Relaxed structures from a DFT study of N on Ge's site at the perfect screw dislocation in Ge (Fd-3m)

They can include metastable forms and reference structures, such as a clean host or a free molecule. Learned potentials proposed many of the starting structures, and made any amorphous part.

The defect in the dipole's cell (Ge575N), relaxed in r2SCAN:
576
Lattice="21.2816 -19.7002 2.0054 20.7081 19.7002 -2.014 0 0 16.0607" pbc="T T T"
Ge 30.178 10.241 -1.008
Ge 27.847 9.456 -0.784
Ge 13.863 6.918 -0.664
Ge 13.866 9.381 -0.731
Ge 25.532 6.182 -0.577
Ge 16.187 10.211 -0.584
Ge 23.178 10.282 -0.575
Ge 25.489 13.587 -0.611
Ge 18.555 6.14 -0.495
Ge 20.87 6.981 -0.488
Ge 20.859 9.443 -0.528
Ge 16.184 12.672 -0.545
Ge 23.168 12.746 -0.517
Ge 18.5 13.509 -0.469
Ge 18.589 3.681 -0.35
Ge 18.473 15.969 -0.326
Ge 20.778 16.823 -0.308
Ge 14.189 -0.472 0.047
Ge 33.599 0.153 -0.018
Ge 16.448 0.381 -0.037
Ge 40.782 0.402 0.008
Ge 20.697 19.279 -0.047
Ge 5.83 0.474 0.088
Ge 25.758 -3.664 0.408
Ge 14.116 -2.938 0.375
Ge 30.384 0.369 0.367
Ge 5.71 2.925 0.377
Ge 36.005 3.551 0.422
Ge 28.079 -2.841 0.576
Ge 33.656 2.672 0.559
Ge 8.043 3.678 0.63
Ge 11.828 -6.299 0.748
Ge 11.836 -3.877 0.669
Ge 8.044 6.16 0.732
Ge 30.48 -6.934 0.864
Ge 31.358 6.948 0.868
Ge 31.36 9.414 0.947
Ge 10.36 9.435 1.005
Ge 9.474 -6.995 1.083
Ge 10.359 6.965 1.087
Ge 32.781 -6.107 1.219
Ge 29.026 3.765 1.23
Ge 29.018 6.205 1.175
Ge 12.693 10.217 1.231
Ge 32.782 -3.612 1.32
Ge 26.682 10.281 1.27
Ge 26.677 12.752 1.341
Ge 7.063 -2.775 1.44
Ge 12.751 2.803 1.402
Ge 15.049 6.112 1.391
Ge 24.364 7.004 1.441
Ge 17.362 9.405 1.439
Ge 24.353 9.466 1.413
Ge 15.069 3.649 1.545
Ge 22.045 6.167 1.525
Ge 17.37 6.944 1.486
Ge 19.68 10.243 1.48
Ge 19.669 12.703 1.531
Ge 15.017 13.481 1.458
Ge 21.982 13.546 1.516
Ge 4.749 -3.642 1.563
Ge 35.123 -2.931 1.632
Ge 26.728 2.901 1.56
Ge 10.752 -0.566 1.677
Ge 19.764 2.859 1.692
Ge 22.072 3.705 1.661
Ge 21.949 16.005 1.668
Ge 34.983 -0.487 1.939
Ge 26.74 0.439 1.86
Ge 17.544 -0.449 2.031
Ge 24.451 -0.397 1.959
Ge 2.275 0.438 1.992
Ge 12.969 0.373 1.963
Ge 19.849 0.402 1.97
Ge 37.297 0.369 2.014
Ge 6.968 -0.339 2.118
Ge 20.027 -16.842 2.283
Ge 22.335 -15.986 2.302
Ge 22.245 -3.696 2.3
Ge 17.597 -2.909 2.277
Ge 24.554 -2.843 2.344
Ge 22.318 -13.526 2.438
Ge 19.959 -7.006 2.441
Ge 22.276 -6.157 2.449
Ge 15.289 -3.755 2.383
Ge 37.247 2.816 2.371
Ge 4.537 3.741 2.39
Ge 17.631 -12.796 2.485
Ge 24.633 -12.682 2.513
Ge 17.639 -10.323 2.533
Ge 24.637 -10.22 2.547
Ge 19.96 -9.471 2.488
Ge 15.302 -6.216 2.526
Ge 15.303 -13.657 2.578
Ge 26.966 -6.915 2.623
Ge 10.625 -2.893 2.615
Ge 12.986 -9.508 2.737
Ge 26.955 -9.374 2.687
Ge 12.989 -7.054 2.742
Ge 29.336 -3.653 2.704
Ge 32.522 3.631 2.681
Ge 29.306 -6.122 2.819
Ge 9.197 3.011 2.764
Ge 32.539 6.101 2.81
Ge 9.098 0.6 3.05
Ge 30.143 0.571 2.99
Ge 30.179 10.255 3.01
Ge 33.977 -7.023 3.23
Ge 8.301 -6.134 3.161
Ge 30.182 2.984 3.214
Ge 11.546 6.122 3.167
Ge 27.858 6.991 3.244
Ge 27.851 9.457 3.247
Ge 8.314 -3.657 3.284
Ge 11.55 3.649 3.313
Ge 13.864 9.404 3.29
Ge 31.649 -2.88 3.375
Ge 25.531 6.188 3.441
Ge 13.871 6.938 3.356
Ge 16.191 10.213 3.434
Ge 23.174 10.275 3.437
Ge 25.485 13.575 3.391
Ge 18.546 6.133 3.518
Ge 20.864 6.975 3.523
Ge 20.854 9.436 3.485
Ge 16.183 12.671 3.476
Ge 23.165 12.737 3.495
Ge 18.498 13.513 3.549
Ge 36.294 -3.765 3.621
Ge 3.543 -2.837 3.633
Ge 16.261 2.827 3.614
Ge 25.553 3.729 3.564
Ge 38.594 -2.915 3.712
Ge 23.244 2.891 3.687
Ge 18.576 3.671 3.66
Ge 18.476 15.974 3.7
Ge 20.778 16.825 3.715
Ge 27.994 -0.349 3.87
Ge 23.318 0.434 3.949
Ge 38.527 -0.459 3.967
Ge 3.369 -0.393 3.99
Ge 21.027 -0.42 3.997
Ge 16.31 0.376 3.985
Ge 40.825 0.398 4.006
Ge 20.687 19.279 4.006
Ge 13.99 -0.486 4.097
Ge 33.983 0.358 4.068
Ge 5.629 0.459 4.069
Ge 23.513 -16.808 4.282
Ge 18.851 -16.032 4.326
Ge 18.768 -3.73 4.301
Ge 21.074 -2.876 4.274
Ge 18.793 -6.191 4.441
Ge 25.754 -3.64 4.418
Ge 14.114 -2.937 4.389
Ge 31.773 -0.577 4.365
Ge 5.707 2.923 4.395
Ge 36.063 3.639 4.44
Ge 18.829 -13.571 4.469
Ge 25.805 -13.501 4.524
Ge 21.145 -12.723 4.456
Ge 21.142 -10.261 4.498
Ge 23.461 -9.416 4.538
Ge 16.479 -7.033 4.52
Ge 23.458 -6.952 4.484
Ge 28.071 -2.782 4.543
Ge 14.159 -12.8 4.632
Ge 16.478 -9.496 4.556
Ge 25.778 -6.107 4.582
Ge 11.78 -3.69 4.645
Ge 33.747 2.791 4.582
Ge 28.126 -12.683 4.697
Ge 14.164 -10.341 4.695
Ge 28.13 -10.226 4.711
Ge 11.784 -6.172 4.749
Ge 7.987 3.862 4.687
Ge 7.998 6.282 4.765
Ge 30.471 -6.986 4.896
Ge 31.355 6.947 4.883
Ge 30.459 -9.446 4.967
Ge 10.364 9.43 5.029
Ge 31.358 9.414 4.959
Ge 9.468 -6.976 5.107
Ge 10.354 6.971 5.1
Ge 32.825 -6.296 5.237
Ge 29.033 6.161 5.223
Ge 32.835 -3.879 5.316
Ge 29.026 3.695 5.313
Ge 12.697 10.203 5.279
Ge 26.666 10.301 5.281
Ge 7.072 -2.816 5.422
Ge 15.044 6.107 5.413
Ge 24.348 9.467 5.428
Ge 26.662 12.76 5.357
Ge 12.761 2.767 5.451
Ge 22.039 6.169 5.538
Ge 17.371 6.936 5.506
Ge 24.355 7.006 5.455
Ge 17.362 9.399 5.457
Ge 19.682 10.241 5.496
Ge 19.672 12.704 5.547
Ge 15.016 13.483 5.48
Ge 21.99 13.548 5.532
Ge 4.754 -3.663 5.566
Ge 35.114 -2.946 5.624
Ge 26.706 2.915 5.586
Ge 15.077 3.634 5.57
Ge 9.064 0.554 5.696
Ge 19.757 2.86 5.701
Ge 22.064 3.71 5.672
Ge 21.959 16.011 5.684
Ge 26.814 0.462 5.868
Ge 17.545 -0.453 5.992
Ge 35.183 -0.486 5.985
Ge 6.846 -0.387 5.986
Ge 24.502 -0.388 5.981
Ge 19.832 0.403 5.951
Ge 37.437 0.368 6.04
Ge 12.854 0.329 6.128
Ge 2.278 0.435 6.065
Ge 20.037 -16.847 6.295
Ge 22.343 -15.996 6.314
Ge 22.251 -3.687 6.317
Ge 17.591 -2.91 6.283
Ge 15.286 -3.759 6.402
Ge 24.561 -2.834 6.365
Ge 37.27 2.815 6.378
Ge 4.534 3.741 6.405
Ge 22.323 -13.535 6.452
Ge 17.656 -12.759 6.501
Ge 24.638 -12.691 6.528
Ge 19.97 -9.455 6.506
Ge 19.964 -6.993 6.46
Ge 15.304 -6.22 6.532
Ge 22.28 -6.148 6.467
Ge 15.339 -13.6 6.604
Ge 17.652 -10.298 6.55
Ge 24.633 -10.232 6.561
Ge 26.952 -6.95 6.629
Ge 9.196 2.88 6.635
Ge 12.981 -9.501 6.722
Ge 26.958 -9.415 6.695
Ge 12.982 -7.039 6.706
Ge 29.271 -3.666 6.677
Ge 32.51 3.631 6.707
Ge 29.276 -6.135 6.824
Ge 10.628 -3.021 6.778
Ge 32.527 6.105 6.827
Ge 31.714 -0.625 6.955
Ge 30.176 10.249 7.025
Ge 10.724 -0.61 7.063
Ge 8.281 -6.131 7.185
Ge 31.621 -3.035 7.23
Ge 11.526 6.118 7.18
Ge 27.835 7.033 7.235
Ge 27.839 9.481 7.247
Ge 33.983 -7.048 7.302
Ge 8.276 -3.66 7.332
Ge 30.182 2.894 7.315
Ge 11.509 3.642 7.3
Ge 13.861 9.39 7.324
Ge 13.861 6.924 7.38
Ge 25.493 13.581 7.419
Ge 18.558 6.139 7.538
Ge 25.524 6.196 7.453
Ge 20.875 6.978 7.544
Ge 20.861 9.44 7.504
Ge 16.188 10.208 7.451
Ge 23.181 10.28 7.457
Ge 16.184 12.668 7.492
Ge 23.17 12.744 7.515
Ge 36.28 -3.76 7.628
Ge 3.565 -2.842 7.642
Ge 16.284 2.831 7.641
Ge 25.534 3.74 7.588
Ge 18.498 13.511 7.566
Ge 38.582 -2.913 7.732
Ge 23.229 2.894 7.699
Ge 18.593 3.679 7.683
Ge 18.471 15.971 7.712
Ge 20.776 16.824 7.728
Ge 33.832 0.3 7.926
Ge 23.276 0.436 7.939
Ge 38.519 -0.461 8.041
Ge 3.503 -0.392 8.023
Ge 20.98 -0.419 7.999
Ge 27.829 -0.393 7.986
Ge 16.457 0.383 7.993
Ge 20.684 19.279 8.008
Ge 14.196 -0.47 8.078
Ge 40.799 0.401 8.052
Ge 5.825 0.474 8.125
Ge 30.029 0.582 8.216
Ge 23.509 -16.806 8.31
Ge 18.865 -16.025 8.339
Ge 18.762 -3.723 8.314
Ge 21.069 -2.874 8.287
Ge 25.751 -3.659 8.431
Ge 14.119 -2.937 8.405
Ge 5.708 2.925 8.411
Ge 36.059 3.615 8.44
Ge 18.839 -13.566 8.482
Ge 25.806 -13.5 8.549
Ge 21.152 -12.721 8.468
Ge 21.145 -10.262 8.512
Ge 16.471 -7.029 8.538
Ge 23.456 -6.959 8.5
Ge 18.786 -6.185 8.457
Ge 14.149 -12.779 8.649
Ge 16.476 -9.491 8.574
Ge 23.461 -9.419 8.553
Ge 25.773 -6.122 8.594
Ge 28.065 -2.817 8.581
Ge 33.745 2.745 8.564
Ge 14.149 -10.31 8.71
Ge 11.839 -3.875 8.699
Ge 8.042 3.68 8.665
Ge 28.119 -12.662 8.764
Ge 28.125 -10.209 8.756
Ge 11.83 -6.296 8.779
Ge 8.043 6.162 8.767
Ge 30.46 -6.97 8.905
Ge 31.356 6.962 8.905
Ge 30.46 -9.434 8.983
Ge 10.358 9.44 9.046
Ge 31.363 9.425 8.979
Ge 9.475 -6.989 9.113
Ge 10.358 6.968 9.124
Ge 29 6.274 9.224
Ge 32.783 -6.19 9.251
Ge 32.775 -3.734 9.337
Ge 28.993 3.858 9.287
Ge 12.683 10.244 9.29
Ge 26.684 10.28 9.314
Ge 12.753 2.803 9.435
Ge 15.05 6.114 9.428
Ge 24.354 9.467 9.448
Ge 26.678 12.751 9.378
Ge 7.065 -2.776 9.471
Ge 17.373 6.944 9.52
Ge 24.365 7.006 9.48
Ge 17.363 9.405 9.474
Ge 19.681 10.242 9.512
Ge 15.008 13.49 9.487
Ge 21.983 13.544 9.548
Ge 4.751 -3.647 9.596
Ge 35.093 -2.939 9.628
Ge 26.712 2.923 9.588
Ge 15.072 3.65 9.579
Ge 22.048 6.166 9.561
Ge 19.669 12.703 9.563
Ge 10.755 -0.565 9.708
Ge 19.768 2.858 9.728
Ge 22.077 3.704 9.701
Ge 21.948 16.004 9.701
Ge 26.628 0.464 9.909
Ge 34.936 -0.496 9.98
Ge 24.377 -0.392 10.002
Ge 2.266 0.438 10.038
Ge 12.974 0.373 9.994
Ge 19.856 0.403 10.013
Ge 37.261 0.358 10.045
Ge 17.55 -0.449 10.067
Ge 6.97 -0.34 10.15
Ge 20.033 -16.842 10.318
Ge 22.338 -15.986 10.335
Ge 22.247 -3.693 10.331
Ge 17.601 -2.909 10.31
Ge 15.292 -3.753 10.415
Ge 24.552 -2.836 10.373
Ge 37.243 2.811 10.399
Ge 4.536 3.746 10.425
Ge 22.319 -13.526 10.471
Ge 17.653 -12.769 10.513
Ge 24.632 -12.683 10.545
Ge 19.969 -9.46 10.519
Ge 19.963 -6.998 10.473
Ge 22.277 -6.152 10.482
Ge 15.334 -13.615 10.605
Ge 17.651 -10.305 10.564
Ge 24.635 -10.222 10.578
Ge 26.959 -6.919 10.649
Ge 15.305 -6.213 10.557
Ge 10.627 -2.893 10.647
Ge 26.95 -9.375 10.717
Ge 29.324 -3.648 10.702
Ge 32.541 3.627 10.691
Ge 12.988 -9.5 10.768
Ge 12.992 -7.048 10.773
Ge 29.288 -6.113 10.843
Ge 30.158 0.559 10.774
Ge 9.198 3.012 10.796
Ge 32.549 6.095 10.831
Ge 30.181 10.256 11.046
Ge 9.101 0.601 11.08
Ge 8.302 -6.133 11.194
Ge 30.194 2.952 11.182
Ge 11.547 6.124 11.2
Ge 33.954 -6.985 11.311
Ge 8.316 -3.657 11.315
Ge 31.617 -2.81 11.273
Ge 11.55 3.651 11.345
Ge 27.862 6.993 11.311
Ge 13.86 9.415 11.33
Ge 27.854 9.46 11.3
Ge 13.87 6.945 11.392
Ge 25.486 13.573 11.425
Ge 25.534 6.189 11.483
Ge 20.856 9.435 11.517
Ge 16.189 10.221 11.465
Ge 23.175 10.274 11.472
Ge 16.178 12.682 11.505
Ge 23.166 12.736 11.527
Ge 36.272 -3.756 11.632
Ge 16.264 2.822 11.646
Ge 25.564 3.73 11.61
Ge 18.548 6.132 11.551
Ge 20.866 6.974 11.557
Ge 18.494 13.518 11.579
Ge 38.573 -2.908 11.74
Ge 3.544 -2.84 11.665
Ge 23.255 2.89 11.73
Ge 18.579 3.67 11.695
Ge 18.463 15.979 11.724
Ge 20.769 16.827 11.744
Ge 28.021 -0.299 11.817
Ge 38.452 -0.454 12.028
Ge 3.373 -0.394 12.024
Ge 16.314 0.373 12.02
Ge 23.324 0.436 12.022
Ge 20.678 19.282 12.032
Ge 13.993 -0.487 12.13
Ge 21.031 -0.417 12.054
Ge 33.755 0.28 12.073
Ge 40.774 0.398 12.057
Ge 5.632 0.461 12.101
Ge 23.511 -16.806 12.319
Ge 18.773 -3.728 12.334
Ge 21.081 -2.875 12.309
Ge 18.847 -16.034 12.357
Ge 25.779 -3.617 12.441
Ge 14.115 -2.938 12.42
Ge 31.491 -0.621 12.405
Ge 5.709 2.926 12.426
Ge 18.83 -13.571 12.5
Ge 21.147 -12.719 12.488
Ge 21.147 -10.256 12.53
Ge 23.47 -6.942 12.516
Ge 18.795 -6.188 12.474
Ge 28.092 -2.719 12.543
Ge 36.037 3.616 12.463
Ge 25.808 -13.494 12.556
Ge 16.481 -9.492 12.587
Ge 23.467 -9.406 12.57
Ge 16.481 -7.03 12.552
Ge 25.792 -6.085 12.611
Ge 33.728 2.736 12.593
Ge 14.164 -12.794 12.658
Ge 28.128 -12.669 12.731
Ge 14.167 -10.337 12.726
Ge 28.136 -10.208 12.742
Ge 11.782 -3.69 12.677
Ge 7.988 3.867 12.717
Ge 11.785 -6.171 12.782
Ge 8.002 6.288 12.795
Ge 30.476 -6.943 12.924
Ge 31.365 6.932 12.908
Ge 30.462 -9.412 13.001
Ge 31.36 9.402 12.99
Ge 9.47 -6.975 13.14
Ge 10.355 6.982 13.129
Ge 10.365 9.446 13.055
Ge 32.787 -6.143 13.305
Ge 29.064 6.092 13.262
Ge 12.688 10.244 13.307
Ge 26.667 10.301 13.323
Ge 32.757 -3.663 13.352
Ge 29.091 3.59 13.35
Ge 15.047 6.1 13.438
Ge 26.662 12.761 13.395
Ge 7.074 -2.817 13.453
Ge 12.761 2.765 13.48
Ge 17.369 6.938 13.534
Ge 24.356 7.004 13.493
Ge 17.362 9.403 13.484
Ge 24.349 9.465 13.463
Ge 19.682 10.242 13.524
Ge 15.011 13.497 13.509
Ge 4.755 -3.664 13.597
Ge 35.095 -2.946 13.641
Ge 26.742 2.896 13.622
Ge 15.078 3.629 13.597
Ge 22.039 6.169 13.573
Ge 19.672 12.705 13.573
Ge 21.99 13.549 13.56
Ge 9.067 0.554 13.723
Ge 19.76 2.859 13.736
Ge 22.069 3.709 13.708
Ge 21.958 16.011 13.709
Ge 26.934 0.448 13.909
Ge 17.545 -0.455 14.03
Ge 34.984 -0.508 14.008
Ge 6.851 -0.387 14.014
Ge 24.582 -0.385 14.034
Ge 19.832 0.402 13.997
Ge 2.275 0.438 14.092
Ge 37.285 0.354 14.105
Ge 12.851 0.328 14.158
Ge 20.025 -16.844 14.332
Ge 22.338 -15.991 14.348
Ge 22.266 -3.683 14.35
Ge 17.592 -2.911 14.315
Ge 15.286 -3.761 14.434
Ge 24.582 -2.833 14.396
Ge 37.232 2.803 14.413
Ge 4.536 3.747 14.434
Ge 22.327 -13.526 14.484
Ge 17.648 -12.768 14.531
Ge 19.969 -9.456 14.537
Ge 19.967 -6.993 14.492
Ge 22.285 -6.145 14.499
Ge 15.33 -13.618 14.629
Ge 24.647 -12.672 14.56
Ge 17.651 -10.303 14.581
Ge 24.653 -10.204 14.592
Ge 15.303 -6.222 14.564
Ge 26.984 -9.364 14.724
Ge 12.982 -7.043 14.738
Ge 27.003 -6.878 14.66
Ge 29.356 -3.482 14.704
Ge 9.198 2.88 14.662
Ge 32.539 3.617 14.715
Ge 12.981 -9.507 14.753
Ge 10.627 -3.021 14.809
Ge 29.344 -6.01 14.852
Ge 32.535 6.093 14.856
Ge 10.722 -0.611 15.093
Ge 8.281 -6.131 15.218
Ge 11.527 6.117 15.205
Ge 33.964 -6.99 15.326
Ge 11.509 3.642 15.327
Ge 27.852 6.997 15.259
Ge 8.276 -3.66 15.363
Ge 31.678 -2.546 15.355
Ge 30.292 2.733 15.365
Ge 25.553 3.723 15.617
Ge 36.266 -3.746 15.656
Ge 3.563 -2.84 15.669
Ge 16.281 2.829 15.669
Ge 23.242 2.889 15.73
Ge 38.573 -2.911 15.761
N 31.868 -0.672 15.868
Ge 38.493 -0.458 16.049
Ge 3.51 -0.391 16.043
Ge 21.005 -0.419 16.033
Ge 28.051 -0.426 16.039
Ge 23.316 0.431 15.972
Ge 23.509 -16.802 16.339
Ge 18.765 -3.723 16.344
Ge 21.074 -2.875 16.317
Ge 18.838 -16.037 16.374
Ge 18.826 -13.577 16.513
Ge 21.143 -12.726 16.499
Ge 21.143 -10.265 16.541
Ge 23.462 -6.959 16.529
Ge 18.786 -6.186 16.487
Ge 25.811 -13.492 16.578
Ge 16.474 -9.495 16.603
Ge 23.462 -9.418 16.583
Ge 16.471 -7.032 16.569
Ge 25.783 -6.12 16.626
Ge 14.151 -12.789 16.677
Ge 14.15 -10.318 16.741
Ge 28.124 -12.649 16.792
Ge 28.135 -10.191 16.783
Ge 30.469 -9.409 17.007
